KLu2AgS4 (R3m), element: Ag, temperature: 600, vacancies: 0 by PET-MAD corrected by r2SCAN, by classical dynamics -> log D_tr (or upper bound) for Ag in the ideal lattice at T = 600 K -4.64 log₁₀ of cm²/s, base-10 logarithm of the silver ion conductivity (or its upper limit) in the pristine crystal at 600 K from molecular dynamics using a DFT-corrected interatomic potential -0.22 S/cm, activation energy for Ag diffusion in the perfect crystal from MD with a DFT-corrected potential 0.14 eV
Ag1 Ba1 Nd1 S3 (Cmcm), element: Ag, temperature: 600, vacancies: 0 by PET-OMat corrected by r2SCAN+rVV10, by classical dynamics (remark: an upper limit) -> log D_tr (or upper bound) for Ag in the ideal lattice at T = 600 K -8.23 log₁₀ of cm²/s, base-10 logarithm of the silver ion conductivity (or its upper limit) in the pristine crystal at 600 K from molecular dynamics using a DFT-corrected interatomic potential -3.93 S/cm